DFT results

1. C<sub>2</sub>H<sub>4</sub>* on Al/Ni-terminated NiAl(110): rev-vdW-DF2 (remark: this method missed its lab check) E<sub>ad</sub> (negative = bound) -0.49 eV, formation energy ΔE<sub>f</sub> with respect to gaseous CH<sub>4</sub> and H<sub>2</sub> 1.86 eV
2. NHNH adsorbed on Ir(211): r2SCAN+rVV10//rev-vdW-DF2 (remark: the same calculation in rev-vdW-DF2 missed its lab check) E<sub>ad</sub> (negative = bound) -3.30 eV, formation energy ΔE<sub>f</sub> with respect to gaseous NH<sub>3</sub> and H<sub>2</sub> 0.28 eV